DFT results

formula & theory & remark & result & expt. \\
\hline
P63/mmc Lu(0001) on 4H SiC(0001)B, fit 2 & r2SCAN+rVV10 with HSE06 band edges & this method failed a lab check: a barrier's change between two metals on one substrate & Schottky barrier Φn 1.42 eV; Schottky barrier Φp 1.72 eV & - \\
NaCl-type TbAs(100) on a cubic CaS(100) substrate & r2SCAN+rVV10 with HSE06 band edges & this method failed a lab check: a barrier's change between two metals on one substrate; 4f levels left out & Schottky barrier Φn 1.11 eV; Schottky barrier Φp 2.28 eV & - \\
bcc Cr(110) on a cubic GaSb(110) substrate & r2SCAN+rVV10 with HSE06 band edges & this method failed a lab check: a barrier's change between two metals on one substrate & Schottky barrier Φn 0.285 eV; Schottky barrier Φp 0.330 eV & - \\
tetragonal TiAl(001) on a cubic CdF₂(111) substrate & r2SCAN+rVV10 with HSE06 band edges & this method failed a lab check: a barrier's change between two metals on one substrate & Schottky barrier Φn 0.383 eV; Schottky barrier Φp 4.84 eV & - \\
hexagonal Ti(0001) on a cubic C(110) substrate, coincidence cell 2 & r2SCAN+rVV10 with HSE06 band edges & this method failed a lab check: a barrier's change between two metals on one substrate & Schottky barrier Φn 4.43 eV; Schottky barrier Φp 0.871 eV & - \\
tetragonal CoPt(001) on a t-ZrO₂(001) substrate, coincidence cell 2 & r2SCAN+rVV10 with HSE06 band edges & this method failed a lab check: a barrier's change between two metals on one substrate & Schottky barrier Φn 1.32 eV; Schottky barrier Φp 4.38 eV & - \\
Ti(0001)/ML ZrNCl junction & r2SCAN+rVV10 with HSE06 band edges & the sheet didn't stay whole; this method failed a lab check: a barrier's change between two contacts, against spectra & Schottky barrier Φn -0.327 eV; Schottky barrier Φp 3.21 eV & - \\
Au(111)/ML InSe junction & r2SCAN+rVV10 with HSE06 band edges & this method failed a lab check: a barrier's change between two contacts, against spectra & Schottky barrier Φn 0.448 eV; Schottky barrier Φp 1.96 eV & - \\
Re(0001) on a β-gallia-structured Ga₂O₃(100) substrate & r2SCAN+rVV10 with HSE06 band edges & - & Schottky barrier Φn 0.473 eV & - \\
hexagonal Ti(10-10) on a tetragonal Ba₃In₂O₆(001) substrate & r2SCAN+rVV10 with HSE06 band edges & this method failed a lab check: a barrier's change between two metals on one substrate & Schottky barrier Φn 0.207 eV; Schottky barrier Φp 1.91 eV & - \\
Cu/ZnTe(110) Schottky junction & r2SCAN with HSE06 band edges & this method failed a lab check: a barrier's change between two contacts on one III–V crystal; this method failed a lab check: a barrier's change between two nitrides or other such compounds on Si or Ge & Schottky barrier Φn 1.06 eV; Schottky barrier Φp 0.902 eV & - \\
cubic YH₂(111) on a trigonal MgCl₂(0001) substrate & r2SCAN+rVV10 with HSE06 band edges & this method failed a lab check: a barrier's change between two metals on one substrate & Schottky barrier Φn 0.275 eV; Schottky barrier Φp 6.73 eV & - \\
rhombohedral Sb(0001) on a cubic HgF₂(111) substrate & r2SCAN+rVV10 with HSE06 band edges & this method failed a lab check: a barrier's change between two metals on one substrate & Schottky barrier Φn -0.280 eV; Schottky barrier Φp 2.76 eV & - \\
hexagonal Hf₅Ge₃(0001) on a hexagonal AlN(10-10) substrate & r2SCAN+rVV10 with HSE06 band edges & this method failed a lab check: a barrier's change between two metals on one substrate & Schottky barrier Φn 2.19 eV; Schottky barrier Φp 3.45 eV & - \\
3C-Ag(111) on a cubic GaP(111)B substrate & r2SCAN+rVV10 with HSE06 band edges & this method failed a lab check: a barrier's change between two metals on one substrate & Schottky barrier Φn 1.44 eV; Schottky barrier Φp 0.768 eV & Ag on GaP: Schottky barrier for electrons 1.2 eV (300 K, n-type, chemically etched surface, photoresponse) \\
orthorhombic ZrSi(010) on a cubic ZnS(100) substrate & r2SCAN+rVV10 with HSE06 band edges & this method failed a lab check: a barrier's change between two metals on one substrate & Schottky barrier Φn 1.97 eV; Schottky barrier Φp 1.43 eV & - \\
Pb(111)/ML PtSe₂ junction & r2SCAN+rVV10 with HSE06 band edges & this method failed a lab check: a barrier's change between two contacts, against spectra & Schottky barrier Φn 0.648 eV; Schottky barrier Φp 1.09 eV & - \\
body-centered cubic Na(110) on a cubic Ar(110) substrate & r2SCAN+rVV10 with HSE06 band edges & this method failed a lab check: a barrier's change between two metals on one substrate & Schottky barrier Φn 2.21 eV; Schottky barrier Φp 8.20 eV & - \\
Fm-3m TiN(100) on 6H SiC(10-10) & r2SCAN+rVV10 with HSE06 band edges & this method failed a lab check: a barrier's change between two metals on one substrate & Schottky barrier Φn 1.46 eV; Schottky barrier Φp 1.45 eV & - \\
cubic NiAl(110) on a trigonal CaI₂(0001) substrate & r2SCAN+rVV10 with HSE06 band edges & this method failed a lab check: a barrier's change between two metals on one substrate & Schottky barrier Φn 2.02 eV; Schottky barrier Φp 2.26 eV & - \\
face-centered cubic Al(110) on a cubic CeO₂(110) substrate, coincidence cell 3 & r2SCAN+rVV10 with HSE06 band edges & this method failed a lab check: a barrier's change between two metals on one substrate & Schottky barrier Φn 0.712 eV; Schottky barrier Φp 2.77 eV & Al on CeO2: Schottky barrier for electrons 0.62 eV (film, from 400-500 K data, MOS capacitor on p-Si, Schottky emission J-E) \\
cubic RuAl(100) on a cubic ZnSe(110) substrate & r2SCAN+rVV10 with HSE06 band edges & this method failed a lab check: a barrier's change between two metals on one substrate & Schottky barrier Φn 1.18 eV; Schottky barrier Φp 1.16 eV & - \\
Cd(0001) on a tetragonal zirconia-structured HfO₂(001) substrate & r2SCAN+rVV10 with HSE06 band edges & - & Schottky barrier Φn 1.25 eV & - \\